Relaxed structures from a DFT study of these cases:
- tetrakis(ethylmethylamido)hafnium adsorbed on a full inhibitor layer of ethanol (bound by EtOH + OH* → C2H5O* + H2O; 5.9 per nm²) on amorphous HfO2 with 6.7 OH per nm²
- the reaction [C2H5O]* + Hf(NEtMe)4 → NEtMe* + [C2H5O]Hf(NEtMe)3 (Hf(NEtMe)4 = tetrakis(ethylmethylamido)hafnium) at a full inhibitor layer of ethanol (bound by EtOH + OH* → C2H5O* + H2O; 5.9 per nm²) on amorphous HfO2 with 6.7 OH per nm²
- the reaction O-H* + Hf(NEtMe)4 → O-Hf(NEtMe)3* + HNEtMe (Hf(NEtMe)4 = tetrakis(ethylmethylamido)hafnium) at a full inhibitor layer of ethanol (bound by EtOH + OH* → C2H5O* + H2O; 5.9 per nm²) on amorphous HfO2 with 6.7 OH per nm²
- tetrakis(ethylmethylamido)hafnium adsorbed on a full inhibitor layer of ethanol (bound by EtOH + OH* → C2H5O* + H2O; 5.9 per nm²), less one molecule per cell, on amorphous HfO2 with 6.7 OH per nm²
- the reaction Hf(NEtMe)4 → HfC12H32N4(H)* (in which the surface's O-H bond parts, with what it took from the surface in brackets; Hf(NEtMe)4 = tetrakis(ethylmethylamido)hafnium) at a full inhibitor layer of ethanol (bound by EtOH + OH* → C2H5O* + H2O; 5.9 per nm²), less one molecule per cell, on amorphous HfO2 with 6.7 OH per nm²
- the reaction [C2H5O]* + Hf(NEtMe)4 → NEtMe* + [C2H5O]Hf(NEtMe)3 (Hf(NEtMe)4 = tetrakis(ethylmethylamido)hafnium) at a full inhibitor layer of ethanol (bound by EtOH + OH* → C2H5O* + H2O; 5.9 per nm²), less one molecule per cell, on amorphous HfO2 with 6.7 OH per nm²
- the reaction O-H* + Hf(NEtMe)4 → O-Hf(NEtMe)3* + HNEtMe (Hf(NEtMe)4 = tetrakis(ethylmethylamido)hafnium) at a full inhibitor layer of ethanol (bound by EtOH + OH* → C2H5O* + H2O; 5.9 per nm²), less one molecule per cell, on amorphous HfO2 with 6.7 OH per nm²

They can include metastable forms and reference structures, such as a clean host or a free molecule. Learned potentials proposed many of the starting structures, and made any amorphous part.

A slab (C12H38Hf28O63), relaxed in r2SCAN+rVV10 with the first 49 atoms held:
141
Lattice="11.0452 0 0 -0.3012 10.8186 0 0 0 30" pbc="T T F"
H 3.936 6.808 6
O 4.147 7.473 6.655
H 0.503 1.544 7.021
H 2.618 3.776 7.005
O 1.034 0.885 7.479
O 1.971 3.436 7.627
H 6.892 8.544 7.691
O 1.544 9.102 7.87
O 9.528 8.735 8.066
Hf 3.057 7.979 8.209
H 4.377 10.627 8.22
O 2.018 6.307 8.3
O 4.565 9.685 8.312
O 6.901 8.257 8.61
Hf -0.088 9.996 8.559
O 10.165 4.413 8.75
Hf 2.333 1.742 8.914
O 4.261 1.958 8.916
Hf 1.026 4.792 8.981
H 6.879 6.044 8.958
O 9.872 0.572 9.287
O 6.962 5.309 9.578
O 7.571 2.533 9.751
Hf 8.725 8.243 9.782
O 1.72 0.124 9.932
Hf 5.617 9.168 10.042
O 1.548 3.061 10.13
Hf 8.717 4.309 10.109
O 3.958 7.954 10.117
Hf 5.618 2.347 10.356
O 9.403 6.454 10.389
O 10.53 9.066 10.431
O 5.564 0.263 10.567
Hf 8.797 1.012 10.78
O 7.66 9.826 10.836
O 0.983 5.385 10.872
O 5.046 4.194 10.951
O 6.887 7.56 10.973
O 9.74 2.813 11.216
Hf 6.206 5.764 11.69
O 1.466 8.172 11.661
Hf 0.733 10.249 11.7
Hf -0.152 6.857 11.828
Hf 0.517 3.438 11.92
O 7.726 4.499 11.956
O 4.279 2.079 12.061
O 6.846 1.814 12.203
Hf 3.387 7.977 12.179
O 5.192 9.052 12.168
O 9.971 0.179 12.259
O 1.003 1.492 12.356
O 4.177 6.122 12.351
Hf 5.159 0.297 12.632
O 10.277 5.04 12.584
O 2.786 10.188 12.552
Hf 4.043 3.96 12.821
O 9.408 8.108 12.805
Hf 7.379 8.678 12.753
O 2.073 4.006 13.149
O 6.759 6.879 13.468
O 6.712 10.46 13.474
Hf 7.468 3.156 13.59
O 5.799 4.319 13.632
O 0.447 9.911 13.732
O 0.399 6.868 13.899
Hf 10.781 1.069 13.991
O -0.062 3.157 14.194
O 3.018 8.112 14.244
O 8.854 1.751 14.287
O 4.472 0.043 14.536
Hf 10.236 5.147 14.564
Hf 10.158 8.61 14.749
O 8.288 4.708 14.842
Hf 2.249 10.081 14.76
O 3.858 2.788 14.873
O 7.91 8.746 14.874
O 6.529 1.878 15.015
H 5.682 5.044 14.991
Hf 7.885 0.155 15.133
O 1.539 1.231 15.099
Hf 1.869 3.336 15.109
O 3.23 5.216 15.137
Hf 1.925 6.785 15.339
Hf 7.482 6.667 15.403
O 9.604 10.526 15.383
O 9.514 6.836 15.599
O 0.759 5.03 15.787
Hf 4.841 1.442 15.949
O 5.799 5.49 15.899
O 0.995 8.62 15.858
O 6.494 0.016 16.708
O 3.081 10.778 16.7
Hf 4.159 4.86 16.978
H 7.813 3.193 17.079
H 5.979 9.966 17.069
O 2.488 3.491 17.176
O 2.846 6.57 17.236
O 7.229 7.399 17.258
H 8.468 9.054 17.318
O 5.145 2.938 17.424
H 2.031 1.049 17.814
C 2.588 0.109 17.875
C 8.162 8.198 17.944
H 2.781 8.497 17.895
H 1.547 10.12 17.902
H 0.736 2.757 17.974
C 7.443 3.538 18.047
H 0.918 4.51 18.048
H 7.279 4.615 17.976
H 9.08 7.622 18.135
C 1.455 3.566 18.17
H 0.558 7.428 18.342
C 2.71 7.495 18.316
C 6.169 2.814 18.429
H 6.378 1.748 18.569
O 4.801 5.374 18.73
H 8.21 3.352 18.804
C 1.393 7.319 19.038
H 3.547 7.35 18.997
C 3.467 0.088 19.111
H 4.157 0.936 19.111
H 6.683 9.264 19.119
H 3.755 9.989 19.155
C 7.632 8.739 19.26
H 5.765 3.208 19.366
H 1.333 6.338 19.512
C 2.021 3.442 19.566
H 5.502 7.066 19.632
H 2.539 2.493 19.704
H 8.349 9.447 19.683
H 2.733 4.246 19.76
C 5.434 5.988 19.811
H 1.29 8.081 19.816
H 6.469 5.622 19.875
H 2.861 0.149 20.018
H 7.476 7.939 19.983
H 1.216 3.51 20.301
C 4.709 5.717 21.116
H 3.689 6.107 21.082
H 4.657 4.645 21.317
H 5.231 6.197 21.946

A slab (C24H70Hf29N4O63), relaxed in r2SCAN+rVV10 with the first 49 atoms held:
190
Lattice="11.0452 0 0 -0.3012 10.8186 0 0 0 32.5" pbc="T T F"
H 3.936 6.808 6
O 4.147 7.473 6.655
H 0.503 1.544 7.021
H 2.618 3.776 7.005
O 1.034 0.885 7.479
O 1.971 3.436 7.627
H 6.892 8.544 7.691
O 1.544 9.102 7.869
O 9.528 8.735 8.066
Hf 3.057 7.979 8.209
H 4.377 10.627 8.22
O 2.018 6.307 8.3
O 4.565 9.685 8.312
O 6.901 8.257 8.61
Hf -0.088 9.996 8.559
O 10.165 4.413 8.75
Hf 2.333 1.742 8.914
O 4.261 1.958 8.916
Hf 1.026 4.792 8.981
H 6.879 6.044 8.958
O 9.872 0.572 9.287
O 6.962 5.309 9.578
O 7.571 2.533 9.751
Hf 8.725 8.243 9.782
O 1.72 0.124 9.932
Hf 5.617 9.168 10.042
O 1.548 3.061 10.13
Hf 8.717 4.309 10.109
O 3.958 7.954 10.117
Hf 5.618 2.347 10.356
O 9.403 6.454 10.389
O 10.53 9.066 10.431
O 5.564 0.263 10.567
Hf 8.797 1.012 10.78
O 7.66 9.826 10.836
O 0.983 5.385 10.872
O 5.046 4.194 10.951
O 6.887 7.56 10.973
O 9.74 2.813 11.216
Hf 6.206 5.764 11.69
O 1.466 8.172 11.661
Hf 0.733 10.249 11.7
Hf -0.152 6.857 11.828
Hf 0.517 3.438 11.92
O 7.726 4.499 11.956
O 4.279 2.079 12.061
O 6.846 1.814 12.203
Hf 3.387 7.977 12.179
O 5.192 9.052 12.168
O 9.907 0.186 12.297
O 0.957 1.467 12.343
O 4.159 6.112 12.332
O 10.267 5.026 12.55
O 2.771 10.181 12.562
Hf 5.197 0.32 12.67
Hf 4.032 4.005 12.76
O 9.394 8.11 12.808
Hf 7.364 8.655 12.773
O 2.095 3.863 13.173
O 6.757 6.84 13.466
O 6.705 10.422 13.508
Hf 7.428 3.126 13.608
O 5.75 4.293 13.641
O 0.42 9.902 13.724
O 0.435 6.822 13.855
Hf 10.734 1.061 13.996
O -0.085 3.138 14.177
O 3.015 8.098 14.246
O 8.819 1.767 14.411
Hf 10.238 5.115 14.522
O 4.432 0.033 14.553
Hf 10.149 8.61 14.737
Hf 2.23 10.07 14.741
O 6.38 1.829 14.829
O 8.272 4.7 14.844
H 5.611 5.118 14.992
O 7.861 8.682 14.957
O 1.517 1.21 15.083
O 3.192 5.166 15.075
Hf 7.842 0.133 15.203
Hf 1.855 3.302 15.165
Hf 1.927 6.757 15.325
O 3.851 2.842 15.399
Hf 7.515 6.593 15.426
O 9.581 10.49 15.406
O 9.541 6.811 15.481
O 0.736 5.012 15.773
O 0.961 8.585 15.848
O 5.748 5.506 15.916
Hf 4.955 1.259 16.086
O 3.022 10.713 16.718
O 6.636 0.2 16.809
Hf 4.117 4.627 16.893
H 7.735 2.928 17.019
O 2.897 6.509 17.18
O 2.292 3.53 17.307
O 7.742 6.736 17.462
H 1.847 1.002 17.631
O 5.171 2.789 17.553
H 9.47 5.607 17.673
H 3.012 8.482 17.718
C 2.423 0.084 17.799
H 9.255 1.121 17.832
H 7.3 4.465 17.766
H 9.691 7.33 17.837
H 1.415 10.063 17.811
H 8.702 9.398 17.949
H 0.367 3.211 17.97
C 7.466 3.405 17.964
H 10.75 0.261 18.149
H 0.946 4.864 18.13
C 8.992 6.514 18.074
C 1.249 3.818 18.23
C 2.94 7.5 18.197
H 6.88 10.812 18.32
C 6.205 2.778 18.522
H 0.81 7.589 18.487
C 9.774 0.503 18.567
H 8.312 3.307 18.648
H 6.827 8.325 18.567
O 4.669 5.17 18.724
H 6.386 1.738 18.824
H 3.846 7.351 18.788
C 8.703 10.045 18.834
H 5.431 9.336 19.048
C 3.163 0.17 19.117
H 3.848 1.024 19.126
C 1.713 7.444 19.086
N 7.28 10.33 19.186
C 6.469 9.089 19.268
H 3.433 10.077 19.305
H 5.851 3.315 19.405
H 9.906 1.095 19.476
H 5.753 6.695 19.535
C 8.903 6.372 19.579
H 1.646 6.48 19.596
H 9.166 9.463 19.644
C 1.68 3.517 19.65
H 1.871 2.452 19.786
C 5.363 5.703 19.793
H 1.754 8.234 19.843
H 2.453 0.299 19.94
H 2.596 4.064 19.881
H 8.253 5.542 19.858
H 6.256 5.095 20.014
H 9.9 6.194 19.994
H 8.506 7.281 20.03
H 6.52 8.64 20.276
H 0.901 3.826 20.354
H 7.591 2.879 20.685
H 9.298 3.247 20.778
H 3.652 6.43 20.92
C 4.523 5.786 21.061
Hf 7.417 0.025 21.334
H 4.033 1.952 21.303
H 4.165 4.795 21.347
C 8.446 2.877 21.37
H 5.644 2.61 21.491
H 7.53 7.464 21.724
N 5.52 0.55 21.78
N 8.702 1.506 21.791
H 3.325 10.439 21.809
H 10.794 1.735 21.876
C 4.945 1.883 21.913
H 5.122 6.185 21.888
H 9.941 8.043 22.022
H 4.689 9.332 21.965
H 7.906 4.829 22.118
C 4.321 10.32 22.253
C 9.966 1.353 22.49
C 8.16 3.843 22.514
N 7.579 9.35 22.616
H 10.161 0.298 22.696
C 7.874 7.929 22.651
C 9.357 7.626 22.845
H 9.534 6.549 22.872
H 7.32 3.489 23.116
H 9.025 3.959 23.169
H 4.207 10.32 23.344
H 9.988 1.89 23.447
C 4.624 2.282 23.351
H 4.31 3.327 23.389
H 7.293 7.459 23.46
H 3.817 1.678 23.768
H 9.729 8.05 23.779
H 7.58 0.179 23.918
H 5.502 2.164 23.991
C 7.536 9.931 23.957
H 8.5 9.864 24.476
H 6.776 9.436 24.576

A slab (C24H70Hf29N4O63), relaxed in r2SCAN+rVV10 with the first 49 atoms held:
190
Lattice="11.0452 0 0 -0.3012 10.8186 0 0 0 32.5" pbc="T T F"
H 3.936 6.808 6
O 4.147 7.473 6.655
H 0.503 1.544 7.021
H 2.618 3.776 7.005
O 1.034 0.885 7.479
O 1.971 3.436 7.627
H 6.892 8.544 7.691
O 1.544 9.102 7.869
O 9.528 8.735 8.066
Hf 3.057 7.979 8.209
H 4.377 10.627 8.22
O 2.018 6.307 8.3
O 4.565 9.685 8.312
O 6.901 8.257 8.61
Hf -0.088 9.996 8.559
O 10.165 4.413 8.75
Hf 2.333 1.742 8.914
O 4.261 1.958 8.916
Hf 1.026 4.792 8.981
H 6.879 6.044 8.958
O 9.872 0.572 9.287
O 6.962 5.309 9.578
O 7.571 2.533 9.751
Hf 8.725 8.243 9.782
O 1.72 0.124 9.932
Hf 5.617 9.168 10.042
O 1.548 3.061 10.13
Hf 8.717 4.309 10.109
O 3.958 7.954 10.117
Hf 5.618 2.347 10.356
O 9.403 6.454 10.389
O 10.53 9.066 10.431
O 5.564 0.263 10.567
Hf 8.797 1.012 10.78
O 7.66 9.826 10.836
O 0.983 5.385 10.872
O 5.046 4.194 10.951
O 6.887 7.56 10.973
O 9.74 2.813 11.216
Hf 6.206 5.764 11.69
O 1.466 8.172 11.661
Hf 0.733 10.249 11.7
Hf -0.152 6.857 11.828
Hf 0.517 3.438 11.92
O 7.726 4.499 11.956
O 4.279 2.079 12.061
O 6.846 1.814 12.203
Hf 3.387 7.977 12.179
O 5.192 9.052 12.168
O 9.911 0.187 12.294
O 0.959 1.468 12.343
O 4.157 6.111 12.326
O 10.27 5.027 12.553
O 2.772 10.182 12.562
Hf 5.195 0.319 12.67
Hf 4.03 4.006 12.754
O 9.39 8.107 12.811
Hf 7.361 8.65 12.776
O 2.096 3.863 13.174
O 6.758 6.835 13.467
O 6.704 10.419 13.508
Hf 7.426 3.127 13.605
O 5.747 4.294 13.637
O 0.421 9.9 13.722
O 0.429 6.827 13.859
Hf 10.735 1.062 13.993
O -0.084 3.139 14.179
O 3.013 8.097 14.245
O 8.82 1.772 14.407
Hf 10.239 5.116 14.526
O 4.431 0.034 14.555
Hf 10.146 8.606 14.736
Hf 2.228 10.074 14.743
O 6.375 1.834 14.819
O 8.273 4.699 14.843
H 5.608 5.108 14.987
O 7.86 8.675 14.967
O 1.518 1.207 15.085
O 3.188 5.168 15.078
Hf 7.841 0.142 15.197
Hf 1.855 3.305 15.167
Hf 1.925 6.762 15.328
O 3.851 2.847 15.413
Hf 7.516 6.581 15.435
O 9.58 10.49 15.391
O 9.544 6.809 15.501
O 0.736 5.012 15.774
O 5.747 5.491 15.914
O 0.961 8.591 15.852
Hf 4.961 1.258 16.088
O 3.032 10.714 16.725
O 6.644 0.22 16.801
Hf 4.113 4.622 16.892
H 7.704 2.846 17.096
O 2.888 6.512 17.186
O 2.284 3.531 17.31
O 7.724 6.672 17.469
O 5.142 2.771 17.578
H 8.645 9.508 17.611
H 1.872 1.007 17.655
H 9.471 5.594 17.738
H 3.02 8.486 17.713
C 2.448 0.088 17.816
H 7.3 4.397 17.831
H 1.442 10.067 17.839
H 10.842 0.186 17.887
H 9.398 1.182 17.886
H 9.641 7.323 17.899
H 0.37 3.226 18.009
C 7.435 3.333 18.037
H 0.953 4.882 18.126
C 8.957 6.49 18.12
C 1.256 3.838 18.242
C 2.94 7.508 18.197
H 6.761 8.468 18.296
H 7.312 0.073 18.37
C 9.938 0.414 18.446
H 0.809 7.616 18.489
C 6.148 2.738 18.572
C 8.793 9.984 18.586
H 8.269 3.213 18.733
O 4.658 5.171 18.723
H 3.844 7.357 18.788
H 6.297 1.693 18.88
C 3.202 0.175 19.128
H 3.864 1.046 19.142
C 1.712 7.469 19.088
C 6.555 9.121 19.148
H 5.52 9.459 19.115
N 7.447 10.311 19.134
H 9.27 9.237 19.226
H 3.498 10.093 19.285
H 10.213 0.843 19.416
H 5.785 3.283 19.449
H 5.74 6.713 19.506
C 8.831 6.342 19.627
H 1.638 6.511 19.609
C 1.713 3.57 19.661
H 1.883 2.504 19.83
C 5.368 5.715 19.774
H 1.761 8.268 19.837
H 2.645 4.103 19.855
H 8.227 5.472 19.885
H 2.501 0.269 19.965
H 6.272 5.119 19.975
H 9.828 6.211 20.063
H 8.367 7.218 20.084
H 6.724 8.524 20.05
H 0.956 3.921 20.37
H 7.349 2.775 20.825
H 8.93 3.514 20.779
H 3.655 6.392 20.927
C 4.557 5.79 21.061
H 10.145 10.006 21.243
Hf 7.796 0.014 21.307
H 10.051 8.259 21.267
C 8.247 2.951 21.43
H 4.25 4.791 21.383
H 3.824 9.871 21.549
H 4.186 1.385 21.579
H 10.812 2.436 21.685
H 5.298 8.92 21.653
N 8.852 1.665 21.76
N 5.874 0.187 21.887
H 5.672 2.264 21.866
H 5.157 6.236 21.863
C 9.849 9.153 21.873
N 8.415 9.251 22.146
C 4.786 9.791 22.07
C 5.103 1.389 22.186
C 10.174 1.826 22.338
H 7.33 4.699 22.3
H 8.152 7.171 22.408
H 10.661 0.863 22.475
C 7.873 3.811 22.633
H 0.74 9.191 22.826
C 7.905 8.122 22.901
H 6.821 8.182 22.997
C 10.734 9.12 23.115
H 4.586 9.575 23.126
H 8.757 4.147 23.177
H 10.138 2.314 23.319
H 7.235 3.256 23.324
C 4.738 1.544 23.658
H 10.608 8.186 23.665
H 4.222 2.492 23.821
H 10.499 9.945 23.79
H 8.316 8.088 23.916
H 4.077 0.744 23.997
H 5.637 1.528 24.28

A slab (C12H38Hf28O63), relaxed in r2SCAN+rVV10 with the first 49 atoms held:
141
Lattice="11.0452 0 0 -0.3012 10.8186 0 0 0 30" pbc="T T F"
H 3.936 6.808 6
O 4.147 7.473 6.655
H 0.503 1.544 7.021
H 2.618 3.776 7.005
O 1.034 0.885 7.479
O 1.971 3.436 7.627
H 6.892 8.544 7.691
O 1.544 9.102 7.87
O 9.528 8.735 8.066
Hf 3.057 7.979 8.209
H 4.377 10.627 8.22
O 2.018 6.307 8.3
O 4.565 9.685 8.312
O 6.901 8.257 8.61
Hf -0.088 9.996 8.559
O 10.165 4.413 8.75
Hf 2.333 1.742 8.914
O 4.261 1.958 8.916
Hf 1.026 4.792 8.981
H 6.879 6.044 8.958
O 9.872 0.572 9.287
O 6.962 5.309 9.578
O 7.571 2.533 9.751
Hf 8.725 8.243 9.782
O 1.72 0.124 9.932
Hf 5.617 9.168 10.042
O 1.548 3.061 10.13
Hf 8.717 4.309 10.109
O 3.958 7.954 10.117
Hf 5.618 2.347 10.356
O 9.403 6.454 10.389
O 10.53 9.066 10.431
O 5.564 0.263 10.567
Hf 8.797 1.012 10.78
O 7.66 9.826 10.836
O 0.983 5.385 10.872
O 5.046 4.194 10.951
O 6.887 7.56 10.973
O 9.74 2.813 11.216
Hf 6.206 5.764 11.69
O 1.466 8.172 11.661
Hf 0.733 10.249 11.7
Hf -0.152 6.857 11.828
Hf 0.517 3.438 11.92
O 7.726 4.499 11.956
O 4.279 2.079 12.061
O 6.846 1.814 12.203
Hf 3.387 7.977 12.179
O 5.192 9.052 12.168
O 9.969 0.181 12.262
O 0.998 1.494 12.357
O 4.174 6.12 12.351
Hf 5.158 0.298 12.632
O 10.283 5.039 12.59
O 2.785 10.192 12.551
Hf 4.037 3.959 12.821
O 9.405 8.105 12.806
Hf 7.378 8.681 12.752
O 2.067 4.002 13.154
O 6.753 6.883 13.467
O 6.713 10.461 13.474
Hf 7.476 3.151 13.588
O 5.801 4.312 13.62
O 0.444 9.914 13.732
O 0.395 6.876 13.903
Hf 10.785 1.071 13.996
O -0.059 3.163 14.221
O 3.018 8.113 14.24
O 8.858 1.75 14.287
O 4.476 0.037 14.535
Hf 10.244 5.157 14.571
Hf 10.155 8.612 14.748
O 8.296 4.71 14.836
Hf 2.249 10.087 14.757
O 3.86 2.789 14.865
O 7.913 8.75 14.878
O 6.532 1.879 15.009
H 5.703 4.991 14.956
Hf 7.887 0.154 15.134
O 1.547 1.232 15.094
Hf 1.868 3.349 15.126
O 3.219 5.207 15.136
Hf 1.932 6.796 15.348
Hf 7.476 6.661 15.394
O 9.607 10.526 15.392
O 9.508 6.844 15.614
O 0.762 5.056 15.809
Hf 4.842 1.446 15.943
O 5.814 5.443 15.868
O 0.998 8.628 15.858
O 6.494 0.022 16.708
O 3.08 10.786 16.698
Hf 4.189 4.866 16.961
H 7.84 3.212 17.11
H 5.98 9.974 17.073
O 2.527 3.491 17.17
O 2.939 6.629 17.205
O 7.093 7.356 17.222
O 5.162 2.924 17.421
H 8.442 8.896 17.534
H 1.919 1.01 17.702
H 0.228 2.197 17.697
H 10.832 3.917 17.724
C 2.548 0.129 17.845
H 3.078 8.581 17.795
H 1.575 10.086 17.912
H 7.262 4.618 18.01
C 7.446 3.543 18.073
C 7.856 8.143 18.093
C 0.339 3.137 18.246
H 9.493 6.757 18.279
C 2.918 7.602 18.252
H 0.776 7.794 18.331
C 6.181 2.792 18.427
C 1.8 3.518 18.404
H 6.404 1.726 18.544
O 4.783 5.322 18.748
H 8.204 3.367 18.841
H 1.868 4.524 18.833
H 7.183 8.706 18.759
C 8.803 7.298 18.929
H 3.756 7.401 18.917
C 1.606 7.574 19.005
C 3.382 0.269 19.103
H 4.013 1.16 19.052
H 2.302 2.834 19.097
H 10.936 2.997 19.232
H 3.728 10.218 19.244
H 5.766 3.155 19.372
H 1.436 6.598 19.463
H 8.24 6.571 19.518
H 9.386 7.924 19.611
H 1.612 8.326 19.799
C 5.32 5.782 19.948
H 5.562 6.851 19.866
H 2.739 0.364 19.982
H 6.271 5.265 20.141
H 3.427 6.078 20.945
C 4.364 5.54 21.102
H 4.134 4.475 21.182
H 4.8 5.872 22.046

A slab (C12H38Hf28O63), relaxed in r2SCAN+rVV10 with the first 49 atoms held:
141
Lattice="11.0452 0 0 -0.3012 10.8186 0 0 0 30" pbc="T T F"
H 3.936 6.808 6
O 4.147 7.473 6.655
H 0.503 1.544 7.021
H 2.618 3.776 7.005
O 1.034 0.885 7.479
O 1.971 3.436 7.627
H 6.892 8.544 7.691
O 1.544 9.102 7.87
O 9.528 8.735 8.066
Hf 3.057 7.979 8.209
H 4.377 10.627 8.22
O 2.018 6.307 8.3
O 4.565 9.685 8.312
O 6.901 8.257 8.61
Hf -0.088 9.996 8.559
O 10.165 4.413 8.75
Hf 2.333 1.742 8.914
O 4.261 1.958 8.916
Hf 1.026 4.792 8.981
H 6.879 6.044 8.958
O 9.872 0.572 9.287
O 6.962 5.309 9.578
O 7.571 2.533 9.751
Hf 8.725 8.243 9.782
O 1.72 0.124 9.932
Hf 5.617 9.168 10.042
O 1.548 3.061 10.13
Hf 8.717 4.309 10.109
O 3.958 7.954 10.117
Hf 5.618 2.347 10.356
O 9.403 6.454 10.389
O 10.53 9.066 10.431
O 5.564 0.263 10.567
Hf 8.797 1.012 10.78
O 7.66 9.826 10.836
O 0.983 5.385 10.872
O 5.046 4.194 10.951
O 6.887 7.56 10.973
O 9.74 2.813 11.216
Hf 6.206 5.764 11.69
O 1.466 8.172 11.661
Hf 0.733 10.249 11.7
Hf -0.152 6.857 11.828
Hf 0.517 3.438 11.92
O 7.726 4.499 11.956
O 4.279 2.079 12.061
O 6.846 1.814 12.203
Hf 3.387 7.977 12.179
O 5.192 9.052 12.168
O 9.973 0.18 12.259
O 1 1.496 12.357
O 4.175 6.12 12.353
Hf 5.158 0.296 12.631
O 10.285 5.04 12.593
O 2.785 10.191 12.551
Hf 4.04 3.956 12.822
O 9.405 8.104 12.805
Hf 7.379 8.682 12.751
O 2.069 4.009 13.153
O 6.749 6.884 13.466
O 6.715 10.463 13.47
Hf 7.476 3.152 13.587
O 5.801 4.312 13.629
O 0.445 9.913 13.732
O 0.395 6.879 13.907
Hf 10.786 1.071 13.995
O -0.055 3.165 14.224
O 3.02 8.112 14.238
O 8.861 1.751 14.279
O 4.477 0.041 14.533
Hf 10.247 5.161 14.575
O 8.296 4.715 14.836
Hf 10.155 8.611 14.75
Hf 2.249 10.092 14.757
O 3.856 2.778 14.85
O 7.917 8.751 14.873
O 6.543 1.881 15.02
H 5.69 4.992 14.989
Hf 7.888 0.153 15.13
O 1.548 1.229 15.094
Hf 1.871 3.351 15.123
O 3.211 5.191 15.159
Hf 7.474 6.662 15.39
Hf 1.937 6.801 15.351
O 9.608 10.527 15.391
O 9.505 6.845 15.62
O 0.763 5.06 15.816
Hf 4.843 1.451 15.94
O 5.806 5.452 15.893
O 1.002 8.63 15.86
O 3.089 10.794 16.698
O 6.181 10.81 16.687
Hf 4.176 4.872 16.989
H 5.95 9.931 17.014
H 7.815 3.666 17.078
O 2.53 3.478 17.17
O 2.991 6.675 17.183
O 7.071 7.378 17.203
O 5.198 2.954 17.394
H 0.264 2.114 17.629
H 10.792 3.813 17.641
H 8.187 9.066 17.63
H 1.934 1.015 17.707
H 3.145 8.627 17.767
C 2.572 0.143 17.854
H 1.61 10.095 17.944
C 7.417 3.776 18.089
C 7.836 8.131 18.103
C 0.32 3.059 18.178
H 7.096 4.813 18.218
C 2.985 7.651 18.23
H 6.655 1.777 18.252
C 6.283 2.804 18.33
H 0.843 7.858 18.335
C 1.757 3.507 18.377
H 8.739 7.575 18.391
H 8.218 3.573 18.805
H 1.766 4.527 18.777
O 4.53 5.216 18.883
H 3.83 7.437 18.883
H 4.046 1.209 19.024
C 1.68 7.621 18.994
C 3.423 0.312 19.097
H 2.263 2.865 19.107
H 6.148 9.06 19.091
H 10.896 2.901 19.152
H 3.779 10.27 19.244
H 5.879 2.927 19.337
C 7.026 8.461 19.344
H 1.512 6.636 19.434
H 6.678 7.538 19.812
H 1.7 8.354 19.805
H 2.791 0.415 19.984
H 7.625 9.021 20.067
C 4.802 5.025 20.238
H 5.89 5.045 20.396
H 4.456 4.024 20.541
H 4.505 7.06 20.932
H 3.062 6.041 21.025
C 4.146 6.052 21.144
H 4.377 5.823 22.187
